First-principles data

one-shot HSE06 on r2SCAN+rVV10 orbitals and geometries predicts that a free-standing (111) film of 5 cation layers cut from cubic P-43m ZrO2 (with 2 H2O taken up on each face per 45 Å² cell) (remark: not checked against measurements; the film left that phase as it relaxed, and what it became depends on the search; sensitive to the arrangement of H; the k-mesh can miss a band edge) has a depth of the valence band maximum below the higher of the two surface vacuum levels of 7.57 eV, an ionization potential (IP) at the face with the lower vacuum level of 7.33 eV, a depth of the conduction band minimum below the higher of the two surface vacuum levels of 1.74 eV, a lower-vacuum-level-side electron affinity of 1.50 eV and a calculated E$_{gap}$ (counting any surface states) of 5.83 eV.

one-shot HSE06 on r2SCAN+rVV10 orbitals and geometries predicts that an unsupported 6-cation-layer (010) slab cleaved from ferroelectric o-HfO$_{2}$ (Pca21) (bulk P along [001], 1 surface oxygen per face per 26 Å² cell replaced, each by 2 fluorine atoms) (remark: this method missed its lab check; the k-mesh can miss a band edge) has an IE from the bulk valence band edge (two-face mean) of 9.84 eV.

one-shot HSE06 on r2SCAN+rVV10 orbitals and geometries gives a free-standing (011) film of 8 cation layers cut from polar orthorhombic (Pca21) Hf0.5Zr0.5O2 (polar axis c, Hf and Zr in alternate planes, with 1 × (F⁻ added on the positive face and H⁺ added on the negative face) per 37 Å² cell) (remark: this method missed its lab check; sensitive to the arrangement of H; the k-mesh can miss a band edge) a depth of the bulk valence band maximum below the vacuum level of the positive polar face of 9.38 eV and an ionization energy from the bulk VBM at the negative polar surface of 6.89 eV.